{"compound": "CaCuIn2", "space_group": "Cmcm", "system": "(010) surface, 10.6 Å film", "method": "BLYP", "E_vac − E_F [eV]": 2.59}
{"compound": "cubic tantalum monoxide (110)", "space_group": "Pm-3m", "system": "12.8 Å thick film", "method": "HSE06", "E_vac − E_F [eV]": 3.20}
{"compound": "CrB-type scandium monosilicide (100)", "space_group": "Cmcm", "system": "9.9 Å thick film", "method": "vdW-DF3-opt2", "remark": "doubtful: it includes the strain energy of another functional's geometry", "surface formation energy [J m-2]": 2.08}
{"compound": "orthorhombic AuSn4Sb3", "space_group": "Pmn21", "system": "substitutional gallium on the tin site (site 1 of 3), 1/16 substitution", "method": "PBEsol", "substitutional energy [eV]": -0.07}
{"compound": "orthorhombic Pd8AgZn2 (010)", "space_group": "Immm", "system": "10.3 Å thick film", "method": "r2SCAN", "density of states N(E) averaged over approximately E_F ± 0.2 eV [states/eV per atom]": 0.975}
{"compound": "trigonal SrY2S3 (11-20)", "space_group": "P-3m1", "system": "7.9 Å thick film", "method": "HSE06", "remark": "doubtful: it includes the strain energy of another functional's geometry", "surface formation energy [J m-2]": 1.02}
{"compound": "monoclinic RbCdSbBr2Cl4", "space_group": "C2", "method": "optPBE-vdW", "volume [A^3/atom]": 34.2}
{"compound": "tetragonal Ta2MoAlN2", "space_group": "P4/nmm", "method": "r2SCAN+rVV10", "density of states N(E) averaged over approximately E_F ± 0.4 eV [states/eV per atom]": 0.292}
{"compound": "trigonal Ru5Rh3Co4", "space_group": "P3m1", "system": "substitutional nickel on the cobalt site (next to 6 Co, 3 Rh and 3 Ru), dopant: Ni, 6.25%", "method": "PBEsol", "unit-cell edge length a [Å]": 2.649, "c [Å]": 24.77, "avg. dopant–NN distance (12 neighbors) [Å]": 2.600, "per-atom volume change ΔV/V_0 [%]": 0.070}
{"compound": "antiferrodistortive strontium titanate", "system": "substitutional rhenium on the strontium site, 1/8 substitution", "method": "TASK", "remark": "doubtful", "net spin magnetic moment per cell [μB]": 5}
{"compound": "hexagonal tantalum carbide", "space_group": "P-62m", "method": "HSE06", "theoretical band gap E_g [eV]": 0.00}
{"compound": "orthorhombic ordered CaPdAl2Si0.5Ge0.5", "space_group": "Amm2", "method": "r2SCAN", "volumetric mass density [g/cm3]": 4.448, "mean NN distance [Å]": 2.622, "unit-cell edge length a [Å]": 5.743, "b-axis length [Å]": 5.736, "c [Å]": 11.37, "average nearest-neighbor distance around Ge (CN = 5) [Å]": 2.630}
{"compound": "tetragonal ScPd5S", "space_group": "P4/mmm", "system": "neutral scandium self-interstitial, calculated in a cell of 28 atoms", "method": "HSE12", "density of states N(E) averaged over approximately E_F ± 0.4 eV [states/eV per atom]": 0.218}
{"compound": "In2S3", "space_group": "R-3c", "system": "Ga substituting for In, 1 in 12", "method": "WC", "theoretical maximum gap around the Fermi energy [eV]": 0.284, "theoretical occupied-unoccupied gap [eV]": 0.284, "measured": "undoped In2S3 (I41/amd): band gap 2.1 eV"}
{"compound": "tetragonal YAlO2S", "space_group": "P4mm", "method": "r2SCAN", "E_form [eV atom⁻¹]": -3.08}
{"compound": "Hf6NbC4N3", "space_group": "Cm", "system": "neutral N-on-C antisite (site 1 of 4), 42-atom cell, from the pure elements", "method": "PET-OMAD-S (machine-learned potential)", "formation energy E_f [eV]": -2.18}
{"compound": "rhombohedral YZrP2 (10-10)", "space_group": "R-3m", "system": "8.8 Å thick film", "method": "r2SCAN", "density of states N(E) averaged over approximately E_F ± 0.2 eV [states/eV per atom]": 0.458}
{"compound": "monoclinic ScSe2 (001)", "space_group": "C2/m", "system": "15.7 Å thick film", "method": "HSE06", "surface formation energy [J m-2]": 0.32}
{"compound": "orthorhombic ordered YTa1.5Nb0.5Ge2", "space_group": "C222", "method": "PBEsol", "remark": "doubtful: it relaxed to a cell whose proportions differ from the given one's by over 8%", "volume [A^3/atom]": 19.0}
{"compound": "cubic Mg3Ga (111)", "space_group": "Pm-3m", "system": "7.5 Å thick film", "method": "r2SCAN", "density of states N(E) averaged over approximately E_F ± 0.2 eV [states/eV per atom]": 0.345}
{"compound": "WAl5", "space_group": "P6322", "system": "Ta substituting for W, 1 in 6", "method": "TPSS", "remark": "doubtful: it includes the strain energy of another functional's geometry", "substitutional energy [eV]": -0.27}
{"compound": "rhombohedral InGaMgO4", "space_group": "R3m", "system": "neutral antisite magnesium on the gallium sublattice, 28-site supercell, all Δμ = 0 relative to the elemental phases", "method": "PET-OMat-S (machine-learned potential)", "formation energy E_f [eV]": -0.04}
{"compound": "tetragonal HfTiCu (101)", "space_group": "P4/mmm", "system": "11.7 Å thick film", "method": "LDA", "remark": "doubtful: it includes the strain energy of another functional's geometry", "surface formation energy [J m-2]": 2.66}
{"compound": "tetragonal LaCuCoP2 (100)", "space_group": "I-4m2", "system": "5.9 Å thick film", "method": "BLYP", "net spin moment [μB/atom]": 0.10}
{"compound": "SiGeO4", "space_group": "Cmmm", "method": "rigid-ion Morse (force field)", "volume [A^3/atom]": 8.9}
{"compound": "Th3P4-type La3Te4", "system": "neutral argon at an interstitial site, calculated in a cell of 28 atoms", "method": "SOGGA", "density of states N(E) averaged over approximately E_F ± 0.4 eV [states/eV per atom]": 0.650}
{"compound": "monoclinic AgAsO3 (110)", "space_group": "C2/m", "system": "4.1 Å thick film", "method": "LDA", "theoretical minimum direct band gap [eV]": 1.487}
{"compound": "cubic silver arsenate", "space_group": "P-43n", "system": "substitutional tantalum on the arsenic site, dopant: Ta, 12.5%", "method": "PBEsol", "density of states N(E) averaged over approximately E_F ± 0.4 eV [states/eV per atom]": 0.310}
{"compound": "tetragonal SrScPt2Zn", "space_group": "I-4m2", "method": "HSE06", "density of states N(E) averaged over approximately E_F ± 0.4 eV [states/eV per atom]": 0.434}
{"compound": "tetragonal ScSbTe (100)", "space_group": "I4/mmm", "system": "8.3 Å thick film", "method": "r2SCAN", "mean NN distance [Å]": 2.870, "distance between the top and bottom atomic planes of the slab [Å]": 6.935, "shortest nearest-neighbor distance [Å]": 2.836}
{"compound": "tetragonal ordered PbSnS1.5Se0.5 (110)", "space_group": "P4mm", "system": "14.7 Å thick film", "method": "HSE06", "VBM depth below vacuum [eV]": 4.20}
{"compound": "LiMgPdSn", "space_group": "F-43m", "system": "(110) surface, 9.1 Å film", "method": "LDA", "E_vac − E_F [eV]": 3.77}